First-principles data

Calculations on Be3Si2O7 in R32 with r2SCAN yield a shear modulus of 67 GPa and a Young's modulus (Y) of 164 GPa.
With r2SCAN+rVV10, we obtain for Be3N2 in R3m a shear modulus of 172 GPa and a Young's modulus (Y) of 410 GPa.
Calculations on NiKO2 in Pbca with r2SCAN+U yield a shear modulus of 27 GPa and a Young's modulus (Y) of 70 GPa.
With r2SCAN+U, we obtain for CuGeF6 in P-1 a shear modulus of 20 GPa and a Young's modulus (Y) of 51 GPa.
Calculations on tungsten phosphide in P6_3/mmc with r2SCAN yield a shear modulus of 165 GPa and a Young's modulus (Y) of 406 GPa.
With r2SCAN+rVV10, we obtain for Tl4Si2Te5Se in P-1 a shear modulus of 8 GPa and a Young's modulus (Y) of 20 GPa.
With r2SCAN+rVV10, we obtain for InSn in P4/mmm a shear modulus of 7 GPa and a Young's modulus (Y) of 20 GPa.
Calculations on PbBaCs2Cl6 in P2_1/c with r2SCAN+rVV10 yield a shear modulus of 6.2 GPa and a Young's modulus (Y) of 16.8 GPa.
With r2SCAN+rVV10, we obtain for ZnCu2Li6Ge3 in Imm2 a shear modulus of 49 GPa and a Young's modulus (Y) of 117 GPa.
Calculations on IrOsRe2 in Pmm2 with r2SCAN yield a shear modulus of 257 GPa and a Young's modulus (Y) of 637 GPa.
Calculations on CsCuTe2S2 in P212121 with r2SCAN yield a shear modulus of 5 GPa and a Young's modulus (Y) of 13 GPa.
Calculations on Pd4SnAs in Pnma with r2SCAN yield a shear modulus of 36 GPa and a Young's modulus (Y) of 101 GPa.